Calculated properties

HSE06 predicts that Nb4Mo3Pt [Pmmm] (+4.5% biaxial strain in the (001) plane, other dimensions held) has a lowest optical phonon at the zone centre (negative if imaginary) of 49.03 cm⁻¹.
BEEF-vdW gives cubic PdIn2 intermetallic [Fm-3m, no. 225] a lowest optical phonon at the zone centre (negative if imaginary) of 115.8 cm⁻¹.
AM05 predicts that trigonal Sc2CH2 [P-3m1, no. 164] has a lowest optical phonon at the zone centre (negative if imaginary) of 220.3 cm⁻¹.
GGA-PBEsol gives trigonal RbPdO6Br [P312, no. 149] (in the CsPdO6Br lattice) a lowest optical phonon at the zone centre (negative if imaginary) of 48.46 cm⁻¹, a mean electronic relative permittivity of 4.894 and a long-wavelength refractive index (mean over directions) of 2.212.
MACE-MPA-0 (machine-learned potential) predicts that rhombohedral ordered Cd0.75Zn0.25S0.25Te0.75 [R3m, no. 160] has a lowest optical phonon at the zone centre (negative if imaginary) of 24.78 cm⁻¹.
r²SCAN predicts that orthorhombic SnCGeSi5 [Pmm2, no. 25] (strained +2.25% in shear between [001] and [010]) has a lowest optical phonon at the zone centre (negative if imaginary) of 76.83 cm⁻¹.
GGA-PBEsol gives tetragonal Ta2VMo3 intermetallic [P4/mmm, no. 123] a lowest optical phonon at the zone centre (negative if imaginary) of 66.84 cm⁻¹, a resistivity from phonons at 300 K (in the basal plane) of 5.022 μΩ cm, a resistivity from phonons at 300 K (along c) of 6.015 μΩ cm, an electron-phonon coupling constant λ of 0.293 and an electrons' mean free path at 300 K of 13.39 nm.
r²SCAN gives monoclinic LiSePS [Pm, no. 6] a lowest optical phonon at the zone centre (negative if imaginary) of 112.4 cm⁻¹.